Computed values

CsFe(O2)2 (I41/a, #88)
functional: r²SCAN+U
net spin moment: 0.00 Bohr magnetons per atom

MgMnGe2O6 (P-3m1, #164)
functional: r²SCAN+U
calculated E_g (direct): 0.88 eV

LaNi8 (R-3m, #166), double counting: fixed, bands: r2scan, kelvin: 600
functional: r²SCAN+DMFT at 600 K with a fixed double counting, paramagnetic
paramagnetic DMFT band gap: 0.0 eV
maximum persistent local moment μ_loc (one Cartesian component, paramagnetic DMFT): 0.70 μ_B
max. local √⟨m_z²⟩ (DMFT): 1.05 μ_B

Mg2SiSe4 (I-4, #82), (121) slab
functional: r²SCAN+rVV10
E_surf: 0.68 J m⁻²